First-principles data

compound; symmetry; theory; result
Nb4B2SnS; P-6m2; HSE06 hybrid DFT; "elastic modulus C33 303.7 GPa; elastic modulus C44 145.0 GPa; VRH Poisson's ratio 0.247; longitudinal wave velocity of the polycrystalline aggregate 6.607 km s⁻¹; transverse acoustic velocity v_T in polycrystalline form 3.831 km s⁻¹; θ_D from elastic constants 512.5 K"
Al6AuLa; P4/mmm; DFT (PBEsol); "elastic modulus C33 141.0 GPa; elastic modulus C44 50.90 GPa; VRH Poisson's ratio 0.290; longitudinal wave velocity of the polycrystalline aggregate 5.205 km s⁻¹; transverse acoustic velocity v_T in polycrystalline form 2.830 km s⁻¹; θ_D from elastic constants 347.4 K"
HfTaNb4N6; P-6m2; DFT (PBEsol); "elastic modulus C33 658.5 GPa; elastic modulus C44 191.1 GPa; VRH Poisson's ratio 0.246; longitudinal wave velocity of the polycrystalline aggregate 7.532 km s⁻¹; transverse acoustic velocity v_T in polycrystalline form 4.374 km s⁻¹; θ_D from elastic constants 658.1 K"
Al6BSb7; R3m; DFT (PBEsol); "elastic modulus C33 116.7 GPa; elastic modulus C44 26.80 GPa; VRH Poisson's ratio 0.276; hardness (Vickers, empirical estimate) 4.512 GPa; longitudinal wave velocity of the polycrystalline aggregate 4.682 km s⁻¹; transverse acoustic velocity v_T in polycrystalline form 2.604 km s⁻¹"
PtFeCaSi2; I-4m2; HSE06 hybrid DFT; "elastic modulus C33 217.3 GPa; elastic modulus C44 85.68 GPa; VRH Poisson's ratio 0.214; longitudinal wave velocity of the polycrystalline aggregate 5.928 km s⁻¹; transverse acoustic velocity v_T in polycrystalline form 3.576 km s⁻¹; θ_D from elastic constants 467.2 K"
AlHf4C2Se; P-6m2; DFT (PBEsol); "elastic modulus C33 287.5 GPa; elastic modulus C44 127.0 GPa; VRH Poisson's ratio 0.196; longitudinal wave velocity of the polycrystalline aggregate 5.331 km s⁻¹; transverse acoustic velocity v_T in polycrystalline form 3.280 km s⁻¹; θ_D from elastic constants 428.7 K"
AlIn2Lu; P4/mmm; HSE06 hybrid DFT; "elastic modulus C33 107.2 GPa; elastic modulus C44 33.03 GPa; VRH Poisson's ratio 0.267; longitudinal wave velocity of the polycrystalline aggregate 3.709 km s⁻¹; transverse acoustic velocity v_T in polycrystalline form 2.091 km s⁻¹; θ_D from elastic constants 246.5 K"
Sn2S2SeTe; P3m1; rVV10; "elastic modulus C33 31.27 GPa; elastic modulus C44 7.50 GPa; VRH Poisson's ratio 0.329"
ScY3C2; R-3m; HSE12s; "elastic modulus C33 120.2 GPa; elastic modulus C44 18.75 GPa; highest zone-center phonon frequency of the computed cell 538.5 cm^-1; E_mix (ref. Y2C and Sc2C, both R-3m) 24.24 meV per atom; VRH Poisson's ratio 0.273; longitudinal wave velocity of the polycrystalline aggregate 5.393 km s⁻¹"
TiMoSSe3; P3m1; HSE06+D3(BJ); "elastic modulus C33 73.50 GPa; elastic modulus C44 17.79 GPa; VRH Poisson's ratio 0.241"
AlZnV4C2; P-6m2; DFT (PBEsol); "elastic modulus C33 303.7 GPa; elastic modulus C44 121.0 GPa; VRH Poisson's ratio 0.219; longitudinal wave velocity of the polycrystalline aggregate 7.762 km s⁻¹; transverse acoustic velocity v_T in polycrystalline form 4.656 km s⁻¹; θ_D from elastic constants 675.9 K"
SrPt2GeAl; I-4m2; HSE06 hybrid DFT; "elastic modulus C33 130.4 GPa; elastic modulus C44 38.58 GPa; VRH Poisson's ratio 0.371; longitudinal wave velocity of the polycrystalline aggregate 3.712 km s⁻¹; transverse acoustic velocity v_T in polycrystalline form 1.681 km s⁻¹; θ_D from elastic constants 207.9 K"